{"compound": "Au2H2PCl", "space_group": "Pm", "method": "PBE+D3(BJ)", "average first-shell bond length around the Au site [Å]": 2.114}